Simulation summary

At the DFT-LDA level, Tl substituting for In (2-fold site) in In2SnBi2 in C2/m (1 in 12) (remark: doubtful) shows a mean density of states in a window of roughly ±0.4 eV centred on E_F of 0.441 states/eV per atom. At the BEEF-vdW level, Ir on the Co site in Ti4CoAl3 in Cm (1 of 5 replaced) shows a mean density of states in a window of roughly ±0.4 eV centred on E_F of 0.973 states/eV per atom. According to optB88-vdW, a neutral missing Zr atom (next to 3 Mg and 9 Zr) in Mg3Zr4 in P63/m (simulation box of 28 atoms) has a mean density of states in a window of roughly ±0.4 eV centred on E_F of 0.973 states/eV per atom. At the DFT-LDA level, Nb2CrFe3 in R-3m shows a mean density of states in a window of roughly ±0.4 eV centred on E_F of 1.349 states/eV per atom. According to HLE17, Sc6PtSe5 in C2/m has a mean density of states in a window of roughly ±0.4 eV centred on E_F of 0.614 states/eV per atom. At the HSE06 hybrid DFT level, Cd on the Mg site (site 1 of 2) in Mg4Sc5Ni in P4/mmm (dopant: Cd, 25%) shows a mean density of states in a window of roughly ±0.4 eV centred on E_F of 0.533 states/eV per atom. At the MS0 level, Zr4PtCu in P4/mmm shows a mean density of states in a window of roughly ±0.4 eV centred on E_F of 0.693 states/eV per atom. According to HSE06 hybrid DFT, Ni on the Bi site in kusachiite (copper bismuth oxide) (1 of 8 replaced) (remark: not the ground state) has a mean density of states in a window of roughly ±0.4 eV centred on E_F of 0.038 states/eV per atom, a spin polarization P close to the Fermi level of 93.84 %, a total spin magnetic moment of the cell of 5 μB and a maximum spin magnetic moment on a single atom of 1.669 μB. According to SCAN, Bi substituting for Te in NbMoSe2Te2 in P-6m2 (1 in 8) (remark: doubtful: the cells may differ in a second way, such as a distortion that only some of them made, so their differences needn't come from the stated change) has a mean density of states in a window of roughly ±0.4 eV centred on E_F of 0.558 states/eV per atom. According to HSE06 hybrid DFT, a neutral Ca-on-Ru antisite in CaRu2C2 in I4/mmm (simulation box of 25 atoms) has a mean density of states in a window of roughly ±0.4 eV centred on E_F of 0.239 states/eV per atom. According to HSEsol, Sn substituting for In in Mg7In in Fm-3m (1 in 8) has a mean density of states in a window of roughly ±0.4 eV centred on E_F of 0.357 states/eV per atom. At the DFT (PBEsol) level, NiAs-type AlP in P63/mmc shows a mean density of states in a window of roughly ±0.4 eV centred on E_F of 0.203 states/eV per atom.